* interstitial O at the asymmetric 70° grain boundary (10 -6 -4 1)/(8 -6 -2 -9) in hcp Ru, site ranked 11 of 137 from the most stable by a learned potential, 0.99 solute atoms per nm²: r2SCAN (remark: not checked against measurements) segregation energy from its most stable site in bulk Ru (negative if bound) -2.19 eV